DFT results

QSGW with the vertex gives CoRhS3 (space group R-3) a lowest direct QP bandgap (QSGW incl. vertex correction) of 0.52 eV.